{"formula": "freestanding (111)-oriented monoclinic Hf₀.₅Zr₀.₅O₂ (P21/c) thin film with a thickness of 5 cation layers", "case": "Hf and Zr on alternating planes, each surface covered with 4 HF per 49 Å² cell", "xc": "LDA on r²SCAN+rVV10 geometries", "remark": "not checked against measurements", "surface energy (mean of both faces, relative to the crystal and free HF at 0 K) [J/m²]": -1.1, "energy relative to the bulk monoclinic (P21/c) phase and free HF at 0 K [meV per cation]": -322.2, "energy change from the bare film (per HF taken up, negative if favorable) [eV]": -2.012}
{"formula": "freestanding (111)-oriented monoclinic HfO₂ (P21/c) thin film with a thickness of 10 cation layers", "case": "zero adsorbate coverage", "xc": "LDA on r²SCAN+rVV10 geometries", "remark": "not checked against measurements", "surface energy (mean of both faces) [J/m²]": 1.6, "energy relative to the bulk monoclinic (P21/c) phase [meV per cation]": 249.1, "magnitude of the difference between its faces' vacuum levels [eV]": 0.00}